We ran r²SCAN on a-Co65B30Fe5 (remark: a learned potential made the glass) and found that its density is 8.024 g/cm³, its mean coordination is 12.0, its mean bond length is 2.353 Å and its formation energy is -0.0186 eV/atom. We ran r2SCAN+rVV10 on non-crystalline SnO2–ZnO–Al2O3–Ga2O3 (55.2 mol% SnO2, 29.9 mol% ZnO, 11.5 mol% Al2O3, 3.4 mol% Ga2O3) (remark: a learned potential made the glass) and found that its density is 5.720 g/cm³, its Young's modulus is 127 GPa, its mean coordination of the cations is 5.20, its mean bond length is 1.998 Å and its formation energy is -2.01 eV/atom. When amorphous Ga7Te85Se8 is calculated with r2SCAN+rVV10 (remark: a learned potential made the glass), the density is 5.609 g/cm³, the Young's modulus is 19.6 GPa, the mean coordination is 2.40, the mean bond length is 2.767 Å and the formation energy is 0.0283 eV/atom. We ran r2SCAN+rVV10 on non-crystalline Se48Te39As13 (remark: a learned potential made the glass) and found that its density is 5.027 g/cm³, its Young's modulus is 15.8 GPa, its mean coordination is 2.28, its mean bond length is 2.583 Å and its formation energy is 0.0678 eV/atom. When non-crystalline Si0.66B0.34O0.93N0.6 is calculated with r2SCAN+rVV10 (remark: a learned potential made the glass), the density is 2.400 g/cm³, the Young's modulus is 107 GPa, the mean coordination of the cations is 3.62, the mean bond length is 1.602 Å and the formation energy is -2.01 eV/atom. We ran r2SCAN+rVV10 on amorphous Si58Al36P6 oxide (remark: a learned potential made the glass) and found that its density is 2.438 g/cm³, its Young's modulus is 77.2 GPa, its mean coordination of the cations is 4.05, its mean bond length is 1.667 Å and its formation energy is -2.97 eV/atom. We ran r2SCAN+rVV10 on non-crystalline Se82In18 (remark: a learned potential made the glass) and found that its density is 4.790 g/cm³, its Young's modulus is 19.4 GPa, its mean coordination is 2.74, its mean bond length is 2.555 Å and its formation energy is -0.184 eV/atom. When non-crystalline SnO2-ZnO-Ga2O3 (molar ratio 80.8:15.5:3.6) is calculated with r2SCAN+rVV10 (remark: a learned potential made the glass), the density is 6.375 g/cm³, the Young's modulus is 123 GPa, the mean coordination of the cations is 5.56, the mean bond length is 2.047 Å and the formation energy is -1.74 eV/atom.